Calculated properties

- Fe3 Mn2 Pt5 (space group P4/mmm): r²SCAN (remark: not the ground state) near-Fermi-level density of states (DOS, window half-width ≈ 0.2 eV) 0.575 states/eV per atom, spin polarization ratio near the Fermi energy -54.09 %, Voigt–Reuss–Hill shear modulus 81.62 GPa, VRH Young's modulus 215.5 GPa, second-order elastic constant C11 326.1 GPa, second-order elastic constant C12 99.76 GPa
- Tl2SiSTe2 (space group I4mm): GGA-PBEsol (remark: doubtful) near-Fermi-level density of states (DOS, window half-width ≈ 0.2 eV) 0.276 states/eV per atom
- Lu4NO3 (space group Pm-3m), on the lattice of Sc4NO3: GAM near-Fermi-level density of states (DOS, window half-width ≈ 0.2 eV) 0.265 states/eV per atom, Voigt–Reuss–Hill shear modulus 145.7 GPa, VRH Young's modulus 378.1 GPa, second-order elastic constant C11 702.2 GPa, second-order elastic constant C12 116.9 GPa, second-order elastic constant C44 87.58 GPa
- CuFeBi (space group P4/nmm): SCAN+rVV10 near-Fermi-level density of states (DOS, window half-width ≈ 0.2 eV) 0.405 states/eV per atom, spin polarization ratio near the Fermi energy -27.70 %, largest single-site spin moment (m_max) 2.835 Bohr magnetons
- Au5 Cu1 In2 (space group Pmm2): WC (remark: doubtful: the k-mesh, or the interpolation on it, may be too coarse) near-Fermi-level density of states (DOS, window half-width ≈ 0.2 eV) 0.321 states/eV per atom
- Mn3Ge (space group Pm-3m), +3% uniaxial strain along [001], other dimensions held: TM near-Fermi-level density of states (DOS, window half-width ≈ 0.2 eV) 1.117 states/eV per atom, Fermi-surface average of vF 1.917 10⁵ m/s, spin polarization ratio near the Fermi energy 28.45 %, largest single-site spin moment (m_max) 1.963 Bohr magnetons; vs experiment: unstrained Mn3Ge (hexagonal, P63/mmc): ordered moment 2 μB (for Mn, neutron diffraction)
- B4 V1 W1 (space group Pmmm), +1% [100] uniaxial strain: MS-PBEl near-Fermi-level density of states (DOS, window half-width ≈ 0.2 eV) 0.405 states/eV per atom
- Cu1 Ge1 La1 (space group P6₃/mmc): TM near-Fermi-level density of states (DOS, window half-width ≈ 0.2 eV) 0.454 states/eV per atom
- BaRhO₃ (barium rhodate) (space group P6₃/mmc): OFR2 near-Fermi-level density of states (DOS, window half-width ≈ 0.2 eV) 0.556 states/eV per atom
- C1 Sb1 V2 (space group P6₃/mmc), in the unit cell of Ti₂CSb: SCAN near-Fermi-level density of states (DOS, window half-width ≈ 0.2 eV) 0.837 states/eV per atom
- Al1 Pt1 W6 (space group Pm3̄): r2SCAN+rVV10 (remark: doubtful) near-Fermi-level density of states (DOS, window half-width ≈ 0.2 eV) 0.345 states/eV per atom
- As4 Y3 Zr1 (space group Cmmm): r²SCAN near-Fermi-level density of states (DOS, window half-width ≈ 0.2 eV) 0.234 states/eV per atom, Voigt–Reuss–Hill shear modulus 63.02 GPa, VRH Young's modulus 154.0 GPa, νH 0.222, longitudinal sound velocity vl (polycrystalline) 5.490 km/s, S-wave velocity of the polycrystalline material 3.284 km/s